[Boltzmann equation in r²SCAN, with Ra's mass set to 137.3] rocksalt RaO, temperature: 600, mass of: Ra, mass: 137.3: r²SCAN BTE mode-averaged phonon linewidth normalized by frequency at 600 K with mass substitution on one element = 39.5 %